{"formula": "CuIn₄AlSe₈ (copper indium aluminum selenide)", "sg": "P4̄2m, No. 111", "xc": "DFT-r2SCAN", "mean atomic volume [Å³/atom]": 27.5}
{"formula": "PbSSe₄Zn₄", "sg": "I4̄m2, No. 119", "xc": "PET-OMAD-S+D3(BJ) (machine-learned potential)", "E_form [eV per atom]": -0.53}
{"formula": "WNi8", "sg": "I4/mmm", "xc": "DFT (LDA)", "electronic density of states near the Fermi level (within about 0.2 eV) [states/eV per atom]": 1.147}
{"formula": "Ni-Zn-Ga compound NiZnGa", "sg": "Pmmm, No. 47", "xc": "DFT-HSE06", "wavenumber of the lowest-lying optical phonon at the Brillouin zone centre (negative if imaginary) [cm-1]": 109.6}
{"formula": "Sr₂GaNbO₆ (strontium gallium niobium oxide)", "sg": "Fm3̄m, No. 225", "xc": "DFT-PBEsol", "low-frequency dielectric constant": 40.5}
{"formula": "BrC₂NO", "sg": "P1̄, No. 2", "xc": "DFT (LDA)", "mean atomic volume [Å³/atom]": 16.8}
{"formula": "AgCu₂PSe₄", "sg": "I4̄2m, No. 121", "xc": "PET-MAD-S 1.6 (machine-learned potential)", "polycrystalline shear modulus in the Voigt-Reuss-Hill approximation [GPa]": 20.95, "VRH Young's modulus [GPa]": 56.36, "second-order elastic constant C11 [GPa]": 83.44, "second-order elastic constant C12 [GPa]": 55.57, "second-order elastic constant C13 [GPa]": 50.40, "second-order elastic constant C33 [GPa]": 70.96}
{"formula": "VMnIrPt", "sg": "Pmmm", "xc": "DFT-r2SCAN", "remark": "doubtful", "mean atomic volume [Å³/atom]": 14.1}
{"formula": "CaCo₂GaSi", "sg": "I4mm, No. 107", "xc": "HISS", "mean atomic volume [Å³/atom]": 15.5}
{"formula": "Cl₅Fr₂NbSe", "sg": "I4mm, No. 107", "case": "under uniaxial strain of +3% in the [001] direction", "xc": "r²SCANh", "calculated band-gap energy [eV]": 2.62}
{"formula": "NiPd2O4", "sg": "Cmmm", "xc": "SevenNet-0 (machine-learned potential)", "max. Γ phonon freq. (computed cell) [cm-1]": 553.8}
{"formula": "Mo5As2P3", "sg": "P-6m2", "xc": "DFT-r2SCAN", "basal-plane resistivity due to electron-phonon scattering at 300 K [micro-ohm cm]": 15.05, "phonon-limited resistivity along the c axis at 300 K [micro-ohm cm]": 11.55, "electron-phonon interaction constant lambda": 0.290, "conduction-electron mean free path at 300 K [nm]": 8.850}